Relaxed structures from a DFT study of O3 adsorbed on Rh(211) precovered with 1.7 acac per nm²

They can include metastable forms and reference structures, such as a clean host or a free molecule. Learned potentials proposed many of the starting structures, and made any amorphous part.

A slab (C15H21O9Rh120), relaxed in rev-vdW-DF2 with the first 60 atoms held:
165
Lattice="13.4753 0 0 -2.6951 13.2031 0 0 0 27.5" pbc="T T F"
Rh 6.738 0 6
Rh -0.27 1.32 6
Rh 6.199 2.641 6
Rh -0.808 3.961 6
Rh 5.66 5.281 6
Rh -1.347 6.601 6
Rh 5.121 7.922 6
Rh -1.887 9.242 6
Rh 4.582 10.562 6
Rh -2.426 11.883 6
Rh 2.156 0.44 6.778
Rh 8.624 1.76 6.778
Rh 1.617 3.081 6.778
Rh 8.085 4.401 6.778
Rh 1.078 5.721 6.778
Rh 7.546 7.042 6.778
Rh 0.539 8.362 6.778
Rh 7.007 9.682 6.778
Rh 0 11.002 6.778
Rh 6.468 12.323 6.778
Rh 11.05 0.88 7.556
Rh 4.043 2.2 7.556
Rh 10.511 3.521 7.556
Rh 3.504 4.841 7.556
Rh 9.972 6.161 7.556
Rh 2.965 7.482 7.556
Rh 9.433 8.802 7.556
Rh 2.426 10.122 7.556
Rh 8.894 11.443 7.556
Rh 1.887 12.763 7.556
Rh 0 0 8.334
Rh 6.468 1.32 8.334
Rh -0.539 2.641 8.334
Rh 5.929 3.961 8.334
Rh -1.078 5.281 8.334
Rh 5.39 6.601 8.334
Rh -1.617 7.922 8.334
Rh 4.851 9.242 8.334
Rh -2.156 10.562 8.334
Rh 4.312 11.883 8.334
Rh 8.894 0.44 9.112
Rh 1.887 1.76 9.112
Rh 8.355 3.081 9.112
Rh 1.347 4.401 9.112
Rh 7.816 5.721 9.112
Rh 0.808 7.042 9.112
Rh 7.277 8.362 9.112
Rh 0.27 9.682 9.112
Rh 6.738 11.002 9.112
Rh -0.269 12.323 9.112
Rh 4.312 0.88 9.89
Rh 10.78 2.2 9.89
Rh 3.773 3.521 9.89
Rh 10.241 4.841 9.89
Rh 3.234 6.161 9.89
Rh 9.702 7.482 9.89
Rh 2.695 8.802 9.89
Rh 9.163 10.122 9.89
Rh 2.156 11.443 9.89
Rh 8.624 12.763 9.89
Rh 6.183 2.636 10.644
Rh 12.112 6.598 10.647
Rh 5.098 7.917 10.649
Rh 11.568 9.239 10.648
Rh 4.032 13.197 10.647
Rh 13.185 1.314 10.654
Rh 12.638 3.957 10.656
Rh 5.635 5.28 10.653
Rh 4.56 10.557 10.656
Rh 11.023 11.882 10.657
Rh 2.134 0.439 11.395
Rh 8.615 1.749 11.415
Rh 1.583 3.073 11.401
Rh 8.066 4.392 11.395
Rh 1.048 5.71 11.405
Rh 7.521 7.038 11.391
Rh 0.524 8.364 11.393
Rh 6.98 9.681 11.394
Rh -0.032 10.999 11.398
Rh 6.442 12.323 11.428
Rh 11.048 0.874 12.201
Rh 4.039 2.201 12.202
Rh 10.516 3.535 12.24
Rh 3.506 4.808 12.221
Rh 9.977 6.167 12.184
Rh 2.964 7.478 12.186
Rh 9.429 8.806 12.206
Rh 2.425 10.156 12.215
Rh 8.9 11.434 12.24
Rh 1.888 12.772 12.178
Rh 0.021 0.01 13.034
Rh 6.49 1.333 12.985
Rh 12.933 2.645 13.027
Rh 5.938 3.959 13.008
Rh 12.387 5.288 13.038
Rh 5.394 6.599 13.042
Rh -1.585 7.934 12.997
Rh 4.842 9.233 13.032
Rh -2.152 10.565 13.016
Rh 4.304 11.881 13.025
Rh 1.863 1.765 13.693
Rh 8.353 3.099 13.683
Rh 1.332 4.402 13.702
Rh 7.786 5.722 13.671
Rh 0.796 7.043 13.695
Rh 7.241 8.353 13.684
Rh 0.278 9.691 13.697
Rh 6.713 10.959 13.685
Rh -0.29 12.319 13.684
Rh 8.87 0.447 13.762
Rh 4.325 0.872 14.432
Rh 3.169 6.168 14.417
Rh 9.719 7.483 14.441
Rh 2.65 8.771 14.419
Rh 10.779 2.197 14.457
Rh 3.771 3.503 14.487
Rh 10.183 4.867 14.504
Rh 9.122 10.077 14.478
Rh 2.118 11.442 14.513
Rh 8.564 12.74 14.486
O 8.366 0.197 15.828
H 7.056 3.097 16.218
H 6.234 0.875 16.322
C 5.18 1.175 16.356
O 10.887 1.807 16.417
O 9.741 5.398 16.406
C 10.535 7.634 16.418
O 2.017 12.05 16.438
C 4.233 0.092 16.518
C 11.372 0.585 16.516
H -0.03 1.129 16.517
C 4.953 2.608 16.493
H 5.972 4.504 16.515
C 9.436 6.687 16.509
H 11.53 7.179 16.453
O 9.451 9.796 16.531
H -1.609 10.718 16.546
C 7.834 12.599 16.511
O 3.783 3.164 16.552
H 7.307 6.455 16.645
C 10.508 9.063 16.627
C 6.378 12.647 16.553
H -0.525 12.76 16.699
C 6.169 3.455 16.767
H -0.804 9.136 16.812
C -1.694 9.738 17.036
H 8.277 11.74 17.025
C 12.765 0.474 17.08
H 2.523 1.27 17.123
C 8.114 7.009 17.147
H 7.903 8.084 17.119
H 10.436 12.642 17.053
C 2.89 0.239 17.174
H 4.601 11.71 17.319
H 6.12 10.758 17.534
C 5.674 11.765 17.542
H 6.402 3.387 17.845
H 12.752 0.821 18.128
H -1.748 9.898 18.13
H 8.156 6.685 18.201
H 0.29 13.143 18.233
H 5.82 12.167 18.559
O 9.642 8.591 19.803
O 11.1 9.941 20.783
O 10.122 9.097 20.902

A slab (C15H21O9Rh120), relaxed in rev-vdW-DF2 with the first 60 atoms held:
165
Lattice="13.4753 0 0 -2.6951 13.2031 0 0 0 27.5" pbc="T T F"
Rh 6.738 0 6
Rh -0.27 1.32 6
Rh 6.199 2.641 6
Rh -0.808 3.961 6
Rh 5.66 5.281 6
Rh -1.347 6.601 6
Rh 5.121 7.922 6
Rh -1.887 9.242 6
Rh 4.582 10.562 6
Rh -2.426 11.883 6
Rh 2.156 0.44 6.778
Rh 8.624 1.76 6.778
Rh 1.617 3.081 6.778
Rh 8.085 4.401 6.778
Rh 1.078 5.721 6.778
Rh 7.546 7.042 6.778
Rh 0.539 8.362 6.778
Rh 7.007 9.682 6.778
Rh 0 11.002 6.778
Rh 6.468 12.323 6.778
Rh 11.05 0.88 7.556
Rh 4.043 2.2 7.556
Rh 10.511 3.521 7.556
Rh 3.504 4.841 7.556
Rh 9.972 6.161 7.556
Rh 2.965 7.482 7.556
Rh 9.433 8.802 7.556
Rh 2.426 10.122 7.556
Rh 8.894 11.443 7.556
Rh 1.887 12.763 7.556
Rh 0 0 8.334
Rh 6.468 1.32 8.334
Rh -0.539 2.641 8.334
Rh 5.929 3.961 8.334
Rh -1.078 5.281 8.334
Rh 5.39 6.601 8.334
Rh -1.617 7.922 8.334
Rh 4.851 9.242 8.334
Rh -2.156 10.562 8.334
Rh 4.312 11.883 8.334
Rh 8.894 0.44 9.112
Rh 1.887 1.76 9.112
Rh 8.355 3.081 9.112
Rh 1.347 4.401 9.112
Rh 7.816 5.721 9.112
Rh 0.808 7.042 9.112
Rh 7.277 8.362 9.112
Rh 0.27 9.682 9.112
Rh 6.738 11.002 9.112
Rh -0.269 12.323 9.112
Rh 4.312 0.88 9.89
Rh 10.78 2.2 9.89
Rh 3.773 3.521 9.89
Rh 10.241 4.841 9.89
Rh 3.234 6.161 9.89
Rh 9.702 7.482 9.89
Rh 2.695 8.802 9.89
Rh 9.163 10.122 9.89
Rh 2.156 11.443 9.89
Rh 8.624 12.763 9.89
Rh 13.187 1.321 10.637
Rh 6.178 2.64 10.645
Rh 5.644 5.285 10.641
Rh 11.578 9.232 10.634
Rh 11.037 11.871 10.632
Rh 12.64 3.946 10.696
Rh 12.103 6.587 10.667
Rh 5.099 7.923 10.655
Rh 4.56 10.557 10.654
Rh 4.016 13.199 10.652
Rh 2.149 0.438 11.385
Rh 8.591 1.75 11.402
Rh 1.571 3.094 11.445
Rh 8.061 4.403 11.397
Rh 1.057 5.724 11.389
Rh 7.516 7.041 11.405
Rh 0.516 8.356 11.421
Rh 6.988 9.686 11.401
Rh -0.006 10.986 11.411
Rh 6.436 12.314 11.407
Rh 11.041 0.834 12.19
Rh 4.048 2.21 12.179
Rh 10.474 3.514 12.176
Rh 3.46 4.837 12.229
Rh 9.965 6.196 12.218
Rh 2.979 7.472 12.236
Rh 9.437 8.811 12.18
Rh 2.425 10.115 12.197
Rh 8.894 11.442 12.201
Rh 1.901 12.771 12.233
Rh -2.631 13.143 12.938
Rh 6.456 1.333 13.026
Rh 5.919 3.994 12.975
Rh -1.061 5.277 13.044
Rh 5.394 6.61 13.006
Rh 11.851 7.928 13.002
Rh 4.878 9.251 13.033
Rh -2.126 10.555 12.979
Rh 4.324 11.884 13.034
Rh 12.939 2.516 13.119
Rh 8.832 0.447 13.689
Rh 1.914 1.722 13.681
Rh 8.313 3.094 13.694
Rh 7.834 5.718 13.701
Rh 0.824 7.04 13.673
Rh 7.255 8.37 13.688
Rh 6.742 11.038 13.701
Rh -0.246 12.324 13.685
Rh 1.266 4.375 13.815
Rh 0.255 9.685 13.764
Rh 10.624 2.209 14.443
Rh 10.186 4.797 14.449
Rh 9.171 10.131 14.432
Rh 4.289 0.89 14.5
Rh 3.794 3.506 14.452
Rh 3.256 6.13 14.484
Rh 9.659 7.494 14.5
Rh 2.661 8.789 14.486
Rh 2.175 11.436 14.454
Rh 8.751 12.801 14.506
O 12.378 1.516 14.858
O -1.047 5.264 15.064
O 0.109 4.493 15.427
O -0.253 9.392 15.816
H 6.658 5.353 16.236
H -1.534 12.316 16.169
H 5.718 6.877 16.291
H 11.106 10.053 16.288
C 10.059 10.376 16.346
O 3.939 1.394 16.424
H 5.634 3.271 16.412
C 4.613 3.666 16.413
O 9.549 8.057 16.433
O 2.229 11.044 16.418
C 3.567 2.668 16.526
C 4.511 5.107 16.504
C 0.465 8.634 16.528
C 1.921 8.624 16.502
C 9.096 9.312 16.516
C 2.739 9.83 16.51
H 4.81 10.398 16.503
C 9.862 11.81 16.538
H 1.443 2.357 16.635
O 3.397 5.771 16.561
O 8.708 12.376 16.605
H 0.115 0.483 16.7
C 5.8 5.863 16.703
H 7.028 8.805 16.716
C -2.373 12.617 16.822
H 2.375 7.766 17.009
H 0.013 6.647 17.113
H 4.514 8.723 17.086
C 4.133 9.752 17.083
H 7.407 10.517 17.123
C 2.229 2.919 17.16
H 1.971 3.983 17.162
C 7.76 9.481 17.181
C -0.225 7.673 17.449
H -1.313 7.81 17.412
H 5.998 5.935 17.788
H -2.056 12.421 17.862
H 4.11 10.132 18.119
H 2.271 2.548 18.199
H 7.861 9.19 18.242
H 0.153 7.772 18.478

A slab (C15H21O9Rh120), relaxed in rev-vdW-DF2 with the first 60 atoms held:
165
Lattice="13.4753 0 0 -2.6951 13.2031 0 0 0 27.5" pbc="T T F"
Rh 6.738 0 6
Rh -0.27 1.32 6
Rh 6.199 2.641 6
Rh -0.808 3.961 6
Rh 5.66 5.281 6
Rh -1.347 6.601 6
Rh 5.121 7.922 6
Rh -1.887 9.242 6
Rh 4.582 10.562 6
Rh -2.426 11.883 6
Rh 2.156 0.44 6.778
Rh 8.624 1.76 6.778
Rh 1.617 3.081 6.778
Rh 8.085 4.401 6.778
Rh 1.078 5.721 6.778
Rh 7.546 7.042 6.778
Rh 0.539 8.362 6.778
Rh 7.007 9.682 6.778
Rh 0 11.002 6.778
Rh 6.468 12.323 6.778
Rh 11.05 0.88 7.556
Rh 4.043 2.2 7.556
Rh 10.511 3.521 7.556
Rh 3.504 4.841 7.556
Rh 9.972 6.161 7.556
Rh 2.965 7.482 7.556
Rh 9.433 8.802 7.556
Rh 2.426 10.122 7.556
Rh 8.894 11.443 7.556
Rh 1.887 12.763 7.556
Rh 0 0 8.334
Rh 6.468 1.32 8.334
Rh -0.539 2.641 8.334
Rh 5.929 3.961 8.334
Rh -1.078 5.281 8.334
Rh 5.39 6.601 8.334
Rh -1.617 7.922 8.334
Rh 4.851 9.242 8.334
Rh -2.156 10.562 8.334
Rh 4.312 11.883 8.334
Rh 8.894 0.44 9.112
Rh 1.887 1.76 9.112
Rh 8.355 3.081 9.112
Rh 1.347 4.401 9.112
Rh 7.816 5.721 9.112
Rh 0.808 7.042 9.112
Rh 7.277 8.362 9.112
Rh 0.27 9.682 9.112
Rh 6.738 11.002 9.112
Rh -0.269 12.323 9.112
Rh 4.312 0.88 9.89
Rh 10.78 2.2 9.89
Rh 3.773 3.521 9.89
Rh 10.241 4.841 9.89
Rh 3.234 6.161 9.89
Rh 9.702 7.482 9.89
Rh 2.695 8.802 9.89
Rh 9.163 10.122 9.89
Rh 2.156 11.443 9.89
Rh 8.624 12.763 9.89
Rh 5.647 5.278 10.649
Rh 12.109 6.596 10.648
Rh 5.097 7.92 10.65
Rh 11.569 9.24 10.644
Rh 4.563 10.567 10.649
Rh 11.028 11.888 10.647
Rh 6.725 -0.001 10.656
Rh 13.188 1.329 10.655
Rh 6.181 2.636 10.657
Rh 12.649 3.957 10.657
Rh 2.132 0.464 11.439
Rh 8.612 1.738 11.43
Rh 1.599 3.089 11.429
Rh 8.071 4.389 11.383
Rh 1.056 5.704 11.429
Rh 7.527 7.044 11.385
Rh 0.522 8.348 11.387
Rh 6.978 9.687 11.401
Rh -0.023 11.004 11.39
Rh 6.458 12.336 11.433
Rh 11.071 0.861 12.217
Rh 4.057 2.197 12.236
Rh 10.524 3.52 12.232
Rh 3.503 4.829 12.185
Rh 9.974 6.159 12.185
Rh 2.965 7.479 12.232
Rh 9.437 8.8 12.203
Rh 2.433 10.124 12.179
Rh 8.909 11.43 12.231
Rh 1.901 12.76 12.201
Rh 0.019 0.014 12.999
Rh 6.477 1.329 13.012
Rh 12.913 2.643 13.004
Rh 5.895 3.963 13.044
Rh -1.079 5.292 13.02
Rh 5.403 6.606 13.006
Rh 11.854 7.93 12.999
Rh 4.839 9.247 13.013
Rh -2.139 10.557 13.013
Rh 4.335 11.884 13.016
Rh 1.89 1.74 13.737
Rh 8.324 3.144 13.67
Rh 7.755 5.713 13.669
Rh 0.793 7.076 13.684
Rh 7.216 8.364 13.674
Rh 0.232 9.665 13.669
Rh 6.752 11.009 13.701
Rh -0.309 12.307 13.675
Rh 8.86 0.453 13.803
Rh 1.277 4.435 13.852
Rh 9.623 7.441 14.439
Rh 2.084 11.4 14.438
Rh 4.349 0.827 14.464
Rh 10.667 2.225 14.506
Rh 3.807 3.422 14.509
Rh 10.198 4.878 14.473
Rh 3.262 6.241 14.457
Rh 2.647 8.827 14.479
Rh 9.151 10.058 14.471
Rh 8.672 12.707 14.497
O 2.114 2.549 15.731
O 8.725 0.753 15.759
H 13.059 1.94 15.949
C 1.131 3.45 15.885
C 1.399 4.854 16.024
O 3.859 4.909 16.024
H -0.886 7.515 16.02
O 9.682 1.69 16.091
O 9.395 12.911 16.059
H 4.95 11.4 16.153
H 12.49 3.626 16.299
C 2.685 5.484 16.346
O 10.792 5.557 16.289
O 3.1 9.494 16.335
C -0.164 2.904 16.419
H 0.536 5.436 16.361
C 10.571 6.87 16.36
C 2.905 10.813 16.394
O 4.391 0.461 16.52
C 9.193 7.296 16.545
O 9.377 9.706 16.526
C 1.523 11.259 16.514
C 11.764 7.711 16.725
C 8.685 8.636 16.713
H 11.524 8.781 16.718
H 0.8 10.456 16.694
C 1.018 12.594 16.734
H 8.483 6.49 16.758
H 6.611 7.991 16.849
C 4.094 11.63 16.808
H 3.895 12.706 16.778
H -1.046 11.941 16.946
H 6.873 9.769 16.952
H 1.914 0.514 17.054
C 7.273 8.785 17.224
C -0.369 12.732 17.301
H -0.038 2.712 17.501
C 2.733 6.457 17.493
H 1.874 7.14 17.462
H 3.654 7.053 17.459
H -1.38 7.416 17.738
H 4.372 11.34 17.838
H 7.297 8.711 18.326
H 2.706 5.898 18.445
H -0.303 12.642 18.4

A slab (C15H21O9Rh120), relaxed in rev-vdW-DF2 with the first 60 atoms held:
165
Lattice="13.4753 0 0 -2.6951 13.2031 0 0 0 27.5" pbc="T T F"
Rh 6.738 0 6
Rh -0.27 1.32 6
Rh 6.199 2.641 6
Rh -0.808 3.961 6
Rh 5.66 5.281 6
Rh -1.347 6.601 6
Rh 5.121 7.922 6
Rh -1.887 9.242 6
Rh 4.582 10.562 6
Rh -2.426 11.883 6
Rh 2.156 0.44 6.778
Rh 8.624 1.76 6.778
Rh 1.617 3.081 6.778
Rh 8.085 4.401 6.778
Rh 1.078 5.721 6.778
Rh 7.546 7.042 6.778
Rh 0.539 8.362 6.778
Rh 7.007 9.682 6.778
Rh 0 11.002 6.778
Rh 6.468 12.323 6.778
Rh 11.05 0.88 7.556
Rh 4.043 2.2 7.556
Rh 10.511 3.521 7.556
Rh 3.504 4.841 7.556
Rh 9.972 6.161 7.556
Rh 2.965 7.482 7.556
Rh 9.433 8.802 7.556
Rh 2.426 10.122 7.556
Rh 8.894 11.443 7.556
Rh 1.887 12.763 7.556
Rh 0 0 8.334
Rh 6.468 1.32 8.334
Rh -0.539 2.641 8.334
Rh 5.929 3.961 8.334
Rh -1.078 5.281 8.334
Rh 5.39 6.601 8.334
Rh -1.617 7.922 8.334
Rh 4.851 9.242 8.334
Rh -2.156 10.562 8.334
Rh 4.312 11.883 8.334
Rh 8.894 0.44 9.112
Rh 1.887 1.76 9.112
Rh 8.355 3.081 9.112
Rh 1.347 4.401 9.112
Rh 7.816 5.721 9.112
Rh 0.808 7.042 9.112
Rh 7.277 8.362 9.112
Rh 0.27 9.682 9.112
Rh 6.738 11.002 9.112
Rh -0.269 12.323 9.112
Rh 4.312 0.88 9.89
Rh 10.78 2.2 9.89
Rh 3.773 3.521 9.89
Rh 10.241 4.841 9.89
Rh 3.234 6.161 9.89
Rh 9.702 7.482 9.89
Rh 2.695 8.802 9.89
Rh 9.163 10.122 9.89
Rh 2.156 11.443 9.89
Rh 8.624 12.763 9.89
Rh 5.647 5.278 10.649
Rh 12.109 6.596 10.648
Rh 5.097 7.92 10.65
Rh 11.569 9.241 10.643
Rh 4.564 10.567 10.649
Rh 11.028 11.888 10.647
Rh 6.725 0 10.656
Rh 13.188 1.329 10.655
Rh 6.181 2.636 10.657
Rh 12.649 3.957 10.657
Rh 2.132 0.465 11.439
Rh 8.612 1.738 11.43
Rh 1.599 3.089 11.429
Rh 8.071 4.389 11.383
Rh 1.056 5.704 11.429
Rh 7.527 7.044 11.385
Rh 0.522 8.348 11.387
Rh 6.978 9.687 11.401
Rh -0.023 11.005 11.39
Rh 6.458 12.336 11.434
Rh 11.071 0.861 12.217
Rh 4.057 2.197 12.235
Rh 10.524 3.521 12.233
Rh 3.503 4.83 12.185
Rh 9.974 6.16 12.186
Rh 2.965 7.479 12.232
Rh 9.437 8.8 12.203
Rh 2.433 10.124 12.179
Rh 8.91 11.429 12.231
Rh 1.902 12.761 12.201
Rh 0.019 0.014 12.999
Rh 6.477 1.33 13.012
Rh 12.913 2.643 13.005
Rh 5.896 3.964 13.044
Rh -1.079 5.292 13.02
Rh 5.403 6.606 13.006
Rh 11.854 7.931 12.998
Rh 4.839 9.247 13.013
Rh -2.138 10.558 13.012
Rh 4.335 11.884 13.016
Rh 1.889 1.74 13.737
Rh 8.324 3.145 13.67
Rh 7.756 5.714 13.669
Rh 0.793 7.076 13.684
Rh 7.216 8.364 13.674
Rh 0.232 9.665 13.669
Rh 6.753 11.009 13.701
Rh -0.308 12.308 13.675
Rh 8.86 0.453 13.803
Rh 1.277 4.435 13.852
Rh 9.625 7.442 14.439
Rh 2.084 11.4 14.438
Rh 4.348 0.827 14.464
Rh 10.666 2.225 14.507
Rh 3.807 3.422 14.509
Rh 10.196 4.879 14.474
Rh 3.262 6.241 14.457
Rh 2.647 8.827 14.479
Rh 9.152 10.059 14.471
Rh 8.672 12.707 14.497
O 2.114 2.549 15.731
O 8.725 0.752 15.759
H 13.059 1.942 15.949
C 1.131 3.45 15.885
C 1.4 4.854 16.024
O 3.86 4.908 16.024
H -0.876 7.497 16.01
O 9.679 1.691 16.09
O 9.389 12.915 16.061
H 4.946 11.408 16.155
H 12.491 3.627 16.3
C 2.686 5.484 16.346
O 10.787 5.556 16.291
O 3.1 9.494 16.335
C -0.164 2.905 16.419
H 0.537 5.436 16.362
C 10.576 6.871 16.359
C 2.903 10.813 16.395
O 4.385 0.46 16.52
C 9.203 7.311 16.546
O 9.416 9.719 16.524
C 1.52 11.257 16.513
C 11.778 7.703 16.717
C 8.711 8.658 16.713
H 11.548 8.775 16.706
H 0.798 10.453 16.691
C 1.012 12.591 16.729
H 8.485 6.514 16.764
H 6.626 8.046 16.848
C 4.09 11.631 16.811
H 3.888 12.707 16.786
H -1.053 11.936 16.927
H 1.905 0.509 17.042
H 6.919 9.818 16.97
C 7.303 8.824 17.23
C -0.379 12.727 17.289
H -0.037 2.712 17.501
C 2.735 6.457 17.493
H 1.876 7.14 17.463
H 3.657 7.052 17.459
H -1.365 7.409 17.729
H 4.37 11.338 17.84
H 7.329 8.737 18.331
H 2.707 5.897 18.445
H -0.32 12.633 18.388

A slab (C15H21O9Rh120), relaxed in rev-vdW-DF2 with the first 60 atoms held:
165
Lattice="13.4753 0 0 -2.6951 13.2031 0 0 0 27.5" pbc="T T F"
Rh 6.738 0 6
Rh -0.27 1.32 6
Rh 6.199 2.641 6
Rh -0.808 3.961 6
Rh 5.66 5.281 6
Rh -1.347 6.601 6
Rh 5.121 7.922 6
Rh -1.887 9.242 6
Rh 4.582 10.562 6
Rh -2.426 11.883 6
Rh 2.156 0.44 6.778
Rh 8.624 1.76 6.778
Rh 1.617 3.081 6.778
Rh 8.085 4.401 6.778
Rh 1.078 5.721 6.778
Rh 7.546 7.042 6.778
Rh 0.539 8.362 6.778
Rh 7.007 9.682 6.778
Rh 0 11.002 6.778
Rh 6.468 12.323 6.778
Rh 11.05 0.88 7.556
Rh 4.043 2.2 7.556
Rh 10.511 3.521 7.556
Rh 3.504 4.841 7.556
Rh 9.972 6.161 7.556
Rh 2.965 7.482 7.556
Rh 9.433 8.802 7.556
Rh 2.426 10.122 7.556
Rh 8.894 11.443 7.556
Rh 1.887 12.763 7.556
Rh 0 0 8.334
Rh 6.468 1.32 8.334
Rh -0.539 2.641 8.334
Rh 5.929 3.961 8.334
Rh -1.078 5.281 8.334
Rh 5.39 6.601 8.334
Rh -1.617 7.922 8.334
Rh 4.851 9.242 8.334
Rh -2.156 10.562 8.334
Rh 4.312 11.883 8.334
Rh 8.894 0.44 9.112
Rh 1.887 1.76 9.112
Rh 8.355 3.081 9.112
Rh 1.347 4.401 9.112
Rh 7.816 5.721 9.112
Rh 0.808 7.042 9.112
Rh 7.277 8.362 9.112
Rh 0.27 9.682 9.112
Rh 6.738 11.002 9.112
Rh -0.269 12.323 9.112
Rh 4.312 0.88 9.89
Rh 10.78 2.2 9.89
Rh 3.773 3.521 9.89
Rh 10.241 4.841 9.89
Rh 3.234 6.161 9.89
Rh 9.702 7.482 9.89
Rh 2.695 8.802 9.89
Rh 9.163 10.122 9.89
Rh 2.156 11.443 9.89
Rh 8.624 12.763 9.89
Rh 6.183 2.636 10.645
Rh 12.112 6.597 10.647
Rh 5.098 7.917 10.649
Rh 11.568 9.239 10.647
Rh 4.032 13.197 10.646
Rh 13.185 1.315 10.654
Rh 12.638 3.957 10.656
Rh 5.634 5.28 10.652
Rh 4.56 10.557 10.656
Rh 11.023 11.882 10.656
Rh 2.134 0.438 11.394
Rh 8.615 1.749 11.417
Rh 1.583 3.073 11.401
Rh 8.065 4.393 11.395
Rh 1.048 5.71 11.405
Rh 7.522 7.039 11.39
Rh 0.524 8.363 11.393
Rh 6.98 9.682 11.395
Rh -0.03 11 11.397
Rh 6.442 12.324 11.427
Rh 11.047 0.876 12.203
Rh 4.039 2.2 12.202
Rh 10.514 3.535 12.24
Rh 3.507 4.809 12.22
Rh 9.977 6.168 12.183
Rh 2.964 7.478 12.185
Rh 9.429 8.807 12.205
Rh 2.425 10.154 12.214
Rh 8.897 11.438 12.238
Rh 1.889 12.772 12.178
Rh 0.022 0.009 13.036
Rh 6.49 1.332 12.986
Rh 12.933 2.645 13.025
Rh 5.936 3.959 13.008
Rh 12.387 5.288 13.037
Rh 5.394 6.599 13.04
Rh -1.584 7.934 12.997
Rh 4.842 9.235 13.035
Rh -2.152 10.565 13.012
Rh 4.302 11.882 13.023
Rh 1.863 1.764 13.692
Rh 8.349 3.099 13.684
Rh 1.333 4.401 13.702
Rh 7.786 5.722 13.671
Rh 0.797 7.041 13.695
Rh 7.239 8.354 13.683
Rh 0.279 9.689 13.696
Rh 6.713 10.963 13.682
Rh -0.29 12.319 13.683
Rh 8.87 0.445 13.77
Rh 4.322 0.869 14.432
Rh 3.172 6.167 14.417
Rh 9.717 7.479 14.434
Rh 2.65 8.77 14.419
Rh 10.778 2.198 14.454
Rh 3.765 3.501 14.488
Rh 10.182 4.865 14.506
Rh 9.133 10.083 14.469
Rh 2.117 11.44 14.513
Rh 8.571 12.744 14.481
O 8.36 0.164 15.824
H 7.061 3.056 16.16
H 6.223 0.836 16.328
H -1.881 10.846 16.33
C 5.173 1.15 16.363
O 10.844 1.843 16.421
O 9.773 5.387 16.416
C 10.475 7.651 16.426
H -0.938 9.322 16.42
O 1.982 12.032 16.439
C 4.212 0.078 16.517
C 11.358 0.635 16.531
H -0.052 1.209 16.526
C 4.964 2.585 16.491
H 5.998 4.469 16.498
C 9.418 6.664 16.512
H 11.492 7.247 16.468
C 10.378 9.09 16.536
O 9.263 9.751 16.519
C 7.854 12.628 16.503
O 3.802 3.156 16.554
H 7.301 6.334 16.6
C 6.397 12.652 16.564
C 6.194 3.417 16.738
H -0.554 12.768 16.69
C -1.828 9.851 16.792
H 7.807 8.001 17.047
H 8.31 11.787 17.035
C 12.748 0.56 17.102
H 2.511 1.275 17.112
C 8.067 6.938 17.108
H 10.432 12.734 17.116
C 2.867 0.239 17.166
H 5.954 10.713 17.28
C 5.733 11.758 17.564
H 4.646 11.903 17.564
H 6.46 3.341 17.808
H -1.74 9.975 17.886
H 12.717 0.935 18.14
H 8.097 6.642 18.171
H 0.259 13.145 18.226
H 6.163 11.902 18.567
O 9.013 11.136 19.228
O 9.709 9.035 19.406
O 8.739 9.894 19.528
